First-principles data

GeSb2 (Pnma, No. 62)
functional: r²SCAN
calculated smallest valence-to-conduction band separation at the same k-point: 0.66 eV

LiPbO(OH) (Pmn21)
functional: rev-vdW-DF2
ΔHf: -1.45 eV atom⁻¹